DFT results

According to DFT (PBEsol), the (001) surface of CaCl2-type CaBr2 (space group Pnnm) (6.5 Å film) has a mean distance to the nearest neighbour of 2.778 Å, a distance between the film's outermost nuclei of 4.391 Å and a shortest distance between two atoms of 2.770 Å. At the DFT (PBEsol) level, the (11-20) surface of Co3Ge2 (space group P-6m2) (7.7 Å film) shows a mean distance to the nearest neighbour of 2.331 Å, a distance between the film's outermost nuclei of 6.098 Å and a shortest distance between two atoms of 2.221 Å. At the DFT (PBE) level, hexagonal zirconium nitride(101̄0) surface (space group P6₃/mmc) (film thickness 5.5 Å) shows a mean distance to the nearest neighbour of 2.206 Å, a distance between the film's outermost nuclei of 4.066 Å and a shortest distance between two atoms of 2.185 Å. At the DFT (PBEsol) level, a (110) slab of tungsten (t ≈ 9 Å, outermost W atoms replaced with Mo) shows a mean distance to the nearest neighbour of 2.652 Å, a height between the outermost atoms of 6.508 Å and a distance from a replaced site to the nearest atom of the rest of the film of 2.652 Å. According to DFT (PBE), a (001) slab of WMo intermetallic (parent-cubic {110} orientation, thickness of about 9 Å, with replacement of the outermost molybdenum by ruthenium) has a mean distance to the nearest neighbour of 2.631 Å, a height between the outermost atoms of 6.589 Å and a distance from a replaced site to the nearest atom of the rest of the film of 2.606 Å. At the DFT (PBE) level, orthorhombic Ni₂GeSi(010) surface (space group Pmn2₁) (film thickness 5.3 Å) shows a mean distance to the nearest neighbour of 2.355 Å, a distance between the film's outermost nuclei of 4.594 Å and a shortest distance between two atoms of 2.294 Å. At the DFT (PBE) level, the (112̄0) surface of hexagonal BaPtSb (barium platinum antimonide) (space group P6̄m2) (film thickness 4.6 Å) shows a mean distance to the nearest neighbour of 2.848 Å, a distance between the film's outermost nuclei of 3.347 Å and a shortest distance between two atoms of 2.601 Å. According to DFT (PBE), the (010) surface of orthorhombic HfZrNbN₃ (hafnium zirconium niobium nitride) (space group Imm2) (film thickness 4.5 Å) has a mean distance to the nearest neighbour of 2.210 Å, a distance between the film's outermost nuclei of 2.663 Å and a shortest distance between two atoms of 2.132 Å. At the DFT (PBE) level, the (001) surface of karrooite (magnesium dititanate) (space group Cmcm) (film thickness 10.1 Å) shows a mean distance to the nearest neighbour of 1.853 Å, a distance between the film's outermost nuclei of 9.072 Å and a shortest distance between two atoms of 1.688 Å. At the PBE+D3(BJ) level, a sheet of HfSSe (space group P21/m) (2 layers) shows a mean distance to the nearest neighbour of 2.579 Å, a height between the outermost atoms of 9.238 Å and a mean spacing of the layers of 6.010 Å. At the DFT (PBE) level, the (100) surface of tetragonal NaMnP (sodium manganese phosphide) (space group P4/nmm) (film thickness 3.8 Å) shows a mean distance to the nearest neighbour of 2.458 Å, a distance between the film's outermost nuclei of 2.454 Å and a shortest distance between two atoms of 2.221 Å. According to DFT (PBEsol), the (100) surface of orthorhombic TaMo intermetallic (space group Cmmm) (film thickness 6.4 Å) has a mean distance to the nearest neighbour of 2.632 Å, a distance between the film's outermost nuclei of 4.686 Å and a shortest distance between two atoms of 2.614 Å. At the DFT (PBEsol) level, 1T-palladium ditelluride(112̄0) surface (film thickness 4.0 Å) shows a mean distance to the nearest neighbour of 2.564 Å, a distance between the film's outermost nuclei of 1.779 Å and a shortest distance between two atoms of 2.564 Å. According to DFT (PBE), ilmenite-type zinc metastannate(0001) surface (space group R3̄) (film thickness 9.5 Å) has a mean distance to the nearest neighbour of 1.997 Å, a distance between the film's outermost nuclei of 7.441 Å and a shortest distance between two atoms of 1.910 Å. According to PBE+D3(BJ), a 2D slab of rhombohedral Sb₂SSeTe (space group R3m) (1 ML) has a mean distance to the nearest neighbour of 2.821 Å, a height between the outermost atoms of 7.063 Å and a lattice constant a of 4.039 Å. According to DFT (PBE), the (001) surface of HfZr2N3 (space group I4/mmm) (13.8 Å film) has a mean distance to the nearest neighbour of 2.233 Å, a distance between the film's outermost nuclei of 11.50 Å and a shortest distance between two atoms of 2.146 Å.